First-principles data

Calculations on amorphous molybdenum-titanium-aluminum alloy (61 at.% Mo, 26 at.% Ti and 13 at.% Al) with DFT (r2SCAN) (remark: a learned potential made the glass; some cells are partly ordered) yield a harmonic heat capacity (500 K) of 0.326 J/(g K) and a harmonic heat capacity (600 K) of 0.328 J/(g K).
Calculations on a-Al-P-O (cation ratio Al:P = 70:30) with r2SCAN+rVV10 (remark: a learned potential made the glass) yield a harmonic heat capacity (500 K) of 0.984 J/(g K) and a harmonic heat capacity (600 K) of 1.04 J/(g K).
Calculations on a-IGZO (In:Ga:Zn = 57:33:10) with r2SCAN+rVV10 (remark: a learned potential made the glass) yield a harmonic heat capacity (100 K) of 0.181 J/(g K), a harmonic heat capacity (150 K) of 0.262 J/(g K), a harmonic heat capacity (200 K) of 0.324 J/(g K), a harmonic heat capacity (250 K) of 0.370 J/(g K), a harmonic heat capacity (300 K) of 0.403 J/(g K) and a harmonic heat capacity (400 K) of 0.444 J/(g K).
Calculations on a-Zr-Y-Ti-O (cation ratio Zr:Y:Ti = 59:35:6) with r2SCAN+rVV10 (remark: a learned potential made the glass) yield a harmonic heat capacity (500 K) of 0.543 J/(g K) and a harmonic heat capacity (600 K) of 0.559 J/(g K).
With r2SCAN+rVV10, we obtain for a-B32.3O59.1Ba4.5Al4.1 (remark: a learned potential made the glass) a harmonic heat capacity (500 K) of 0.901 J/(g K) and a harmonic heat capacity (600 K) of 0.973 J/(g K).
Calculations on amorphous Zr73Ta20Fe7 with DFT (r2SCAN) (remark: a learned potential made the glass; some cells are partly ordered) yield a harmonic heat capacity (500 K) of 0.231 J/(g K) and a harmonic heat capacity (600 K) of 0.232 J/(g K).
With r2SCAN+rVV10, we obtain for amorphous Zn/Al-doped In2O3 (11 cation % Zn and 10 cation % Al) (remark: a learned potential made the glass) a harmonic heat capacity (100 K) of 0.173 J/(g K), a harmonic heat capacity (150 K) of 0.252 J/(g K), a harmonic heat capacity (200 K) of 0.312 J/(g K), a harmonic heat capacity (250 K) of 0.355 J/(g K), a harmonic heat capacity (300 K) of 0.387 J/(g K) and a harmonic heat capacity (400 K) of 0.425 J/(g K).
With r2SCAN+rVV10, we obtain for amorphous silicon-sulfur (24 at.% Si and 76 at.% S) (remark: a learned potential made the glass) a harmonic heat capacity (100 K) of 0.348 J/(g K), a harmonic heat capacity (150 K) of 0.468 J/(g K), a harmonic heat capacity (200 K) of 0.557 J/(g K), a harmonic heat capacity (250 K) of 0.619 J/(g K), a harmonic heat capacity (300 K) of 0.663 J/(g K) and a harmonic heat capacity (400 K) of 0.715 J/(g K).
Calculations on amorphous Ca-doped SiO2 (21 cation % Ca) with r2SCAN+rVV10 (remark: a learned potential made the glass) yield a harmonic heat capacity (100 K) of 0.277 J/(g K), a harmonic heat capacity (150 K) of 0.427 J/(g K), a harmonic heat capacity (200 K) of 0.549 J/(g K), a harmonic heat capacity (250 K) of 0.650 J/(g K), a harmonic heat capacity (300 K) of 0.733 J/(g K) and a harmonic heat capacity (400 K) of 0.857 J/(g K).
Calculations on a-Si-La-Zr-O (cation ratio Si:La:Zr = 54:40:6) with r2SCAN+rVV10 (remark: a learned potential made the glass) yield a harmonic heat capacity (100 K) of 0.201 J/(g K), a harmonic heat capacity (150 K) of 0.291 J/(g K), a harmonic heat capacity (200 K) of 0.361 J/(g K), a harmonic heat capacity (250 K) of 0.416 J/(g K), a harmonic heat capacity (300 K) of 0.460 J/(g K) and a harmonic heat capacity (400 K) of 0.522 J/(g K).
With r2SCAN+rVV10, we obtain for a-Si-Mg-B-O (cation ratio Si:Mg:B = 63:24:13) (remark: a learned potential made the glass) a harmonic heat capacity (100 K) of 0.282 J/(g K), a harmonic heat capacity (150 K) of 0.444 J/(g K), a harmonic heat capacity (200 K) of 0.579 J/(g K), a harmonic heat capacity (250 K) of 0.691 J/(g K), a harmonic heat capacity (300 K) of 0.784 J/(g K) and a harmonic heat capacity (400 K) of 0.924 J/(g K).
Calculations on amorphous Fe61Co19B15W5 with DFT (r2SCAN) (remark: a learned potential made the glass) yield a harmonic heat capacity (100 K) of 0.213 J/(g K), a harmonic heat capacity (150 K) of 0.295 J/(g K), a harmonic heat capacity (200 K) of 0.342 J/(g K), a harmonic heat capacity (250 K) of 0.372 J/(g K), a harmonic heat capacity (300 K) of 0.390 J/(g K) and a harmonic heat capacity (400 K) of 0.412 J/(g K).
Calculations on a-SiN0.075 (mass density 2.479 g cm⁻³) with r2SCAN+rVV10 (remark: a learned potential made the glass) yield a harmonic heat capacity (500 K) of 0.834 J/(g K) and a harmonic heat capacity (600 K) of 0.858 J/(g K).
Calculations on amorphous Si54La40B6 oxynitride with 35% N with r2SCAN+rVV10 (remark: a learned potential made the glass) yield a harmonic heat capacity (500 K) of 0.551 J/(g K) and a harmonic heat capacity (600 K) of 0.579 J/(g K).
With r2SCAN+rVV10, we obtain for a-Si-B-O (cation ratio Si:B = 58:42) (remark: a learned potential made the glass; the cells have voids) a harmonic heat capacity (500 K) of 1.05 J/(g K) and a harmonic heat capacity (600 K) of 1.13 J/(g K).
With r2SCAN+rVV10, we obtain for amorphous arsenic-selenium-sulfur (26 at.% As, 69 at.% Se and 5 at.% S) (remark: a learned potential made the glass) a harmonic heat capacity (500 K) of 0.324 J/(g K) and a harmonic heat capacity (600 K) of 0.326 J/(g K).
With r2SCAN+rVV10, we obtain for amorphous Si oxynitride with 87% N (remark: a learned potential made the glass) a harmonic heat capacity (100 K) of 0.158 J/(g K), a harmonic heat capacity (150 K) of 0.308 J/(g K), a harmonic heat capacity (200 K) of 0.450 J/(g K), a harmonic heat capacity (250 K) of 0.577 J/(g K), a harmonic heat capacity (300 K) of 0.685 J/(g K) and a harmonic heat capacity (400 K) of 0.847 J/(g K).
With r2SCAN+rVV10, we obtain for a-Zr-Y-O (cation ratio Zr:Y = 64:36) (remark: a learned potential made the glass) a harmonic heat capacity (500 K) of 0.532 J/(g K) and a harmonic heat capacity (600 K) of 0.548 J/(g K).
Calculations on a-Si-B-Al-O (cation ratio Si:B:Al = 55:23:22) with r2SCAN+rVV10 (remark: a learned potential made the glass; the cells have voids) yield a harmonic heat capacity (100 K) of 0.278 J/(g K), a harmonic heat capacity (150 K) of 0.433 J/(g K), a harmonic heat capacity (200 K) of 0.565 J/(g K), a harmonic heat capacity (250 K) of 0.678 J/(g K), a harmonic heat capacity (300 K) of 0.773 J/(g K) and a harmonic heat capacity (400 K) of 0.920 J/(g K).
With r2SCAN+rVV10, we obtain for a-Si-B-Al-O (cation ratio Si:B:Al = 50:26:24) (remark: a learned potential made the glass) a harmonic heat capacity (500 K) of 1.03 J/(g K) and a harmonic heat capacity (600 K) of 1.10 J/(g K).
With r2SCAN+rVV10, we obtain for a-Al-Ba-La-Si-O (cation ratio Al:Ba:La:Si = 34:30:28:8) (remark: a learned potential made the glass) a harmonic heat capacity (100 K) of 0.195 J/(g K), a harmonic heat capacity (150 K) of 0.270 J/(g K), a harmonic heat capacity (200 K) of 0.325 J/(g K), a harmonic heat capacity (250 K) of 0.367 J/(g K), a harmonic heat capacity (300 K) of 0.398 J/(g K) and a harmonic heat capacity (400 K) of 0.440 J/(g K).
With DFT (r2SCAN), we obtain for amorphous iron-niobium-boron alloy (70 at.% Fe, 5 at.% Nb and 25 at.% B) (remark: a learned potential made the glass) a harmonic heat capacity (500 K) of 0.502 J/(g K) and a harmonic heat capacity (600 K) of 0.512 J/(g K).
Calculations on amorphous cobalt-iron-boron alloy (57 at.% Co, 28 at.% Fe and 15 at.% B) with DFT (r2SCAN) (remark: a learned potential made the glass) yield a harmonic heat capacity (100 K) of 0.229 J/(g K), a harmonic heat capacity (150 K) of 0.322 J/(g K), a harmonic heat capacity (200 K) of 0.375 J/(g K), a harmonic heat capacity (250 K) of 0.408 J/(g K), a harmonic heat capacity (300 K) of 0.429 J/(g K) and a harmonic heat capacity (400 K) of 0.453 J/(g K).
With r2SCAN+rVV10, we obtain for amorphous Ti52Si30La18 oxide (remark: a learned potential made the glass) a harmonic heat capacity (100 K) of 0.224 J/(g K), a harmonic heat capacity (150 K) of 0.344 J/(g K), a harmonic heat capacity (200 K) of 0.440 J/(g K), a harmonic heat capacity (250 K) of 0.514 J/(g K), a harmonic heat capacity (300 K) of 0.572 J/(g K) and a harmonic heat capacity (400 K) of 0.651 J/(g K).
Calculations on amorphous Ge43Te38Se19 with r2SCAN+rVV10 (remark: a learned potential made the glass) yield a harmonic heat capacity (100 K) of 0.198 J/(g K), a harmonic heat capacity (150 K) of 0.229 J/(g K), a harmonic heat capacity (200 K) of 0.242 J/(g K), a harmonic heat capacity (250 K) of 0.249 J/(g K), a harmonic heat capacity (300 K) of 0.253 J/(g K) and a harmonic heat capacity (400 K) of 0.258 J/(g K).
Calculations on amorphous antimony-selenium (35 at.% Sb and 65 at.% Se) with r2SCAN+rVV10 (remark: a learned potential made the glass) yield a harmonic heat capacity (100 K) of 0.204 J/(g K), a harmonic heat capacity (150 K) of 0.233 J/(g K), a harmonic heat capacity (200 K) of 0.246 J/(g K), a harmonic heat capacity (250 K) of 0.253 J/(g K), a harmonic heat capacity (300 K) of 0.256 J/(g K) and a harmonic heat capacity (400 K) of 0.260 J/(g K).
With r2SCAN+rVV10, we obtain for a-Si-Zn-O (cation ratio Si:Zn = 65:35) (remark: a learned potential made the glass) a harmonic heat capacity (100 K) of 0.261 J/(g K), a harmonic heat capacity (150 K) of 0.384 J/(g K), a harmonic heat capacity (200 K) of 0.484 J/(g K), a harmonic heat capacity (250 K) of 0.566 J/(g K), a harmonic heat capacity (300 K) of 0.632 J/(g K) and a harmonic heat capacity (400 K) of 0.732 J/(g K).
Calculations on a-Si:H (33 at.% H, mass density 1.836 g cm⁻³) with r2SCAN+rVV10 (remark: a learned potential made the glass; the alloy has partly unmixed) yield a harmonic heat capacity (500 K) of 1.04 J/(g K) and a harmonic heat capacity (600 K) of 1.09 J/(g K).
With r2SCAN+rVV10, we obtain for a-Hf34.4Al2.6O43.5N19.5 (remark: a learned potential made the glass) a harmonic heat capacity (500 K) of 0.309 J/(g K) and a harmonic heat capacity (600 K) of 0.320 J/(g K).
With r2SCAN+rVV10, we obtain for a-(Zr0.67Ti0.21Hf0.12)O2 (remark: a learned potential made the glass) a harmonic heat capacity (500 K) of 0.535 J/(g K) and a harmonic heat capacity (600 K) of 0.553 J/(g K).
With r2SCAN+rVV10, we obtain for a-B-Ba-Si-O (cation ratio B:Ba:Si = 66:17:17) (remark: a learned potential made the glass) a harmonic heat capacity (100 K) of 0.256 J/(g K), a harmonic heat capacity (150 K) of 0.359 J/(g K), a harmonic heat capacity (200 K) of 0.449 J/(g K), a harmonic heat capacity (250 K) of 0.529 J/(g K), a harmonic heat capacity (300 K) of 0.598 J/(g K) and a harmonic heat capacity (400 K) of 0.710 J/(g K).
Calculations on amorphous nickel-aluminum-phosphorus alloy (82 at.% Ni, 5 at.% Al and 13 at.% P) with DFT (r2SCAN) (remark: a learned potential made the glass) yield a harmonic heat capacity (500 K) of 0.449 J/(g K) and a harmonic heat capacity (600 K) of 0.454 J/(g K).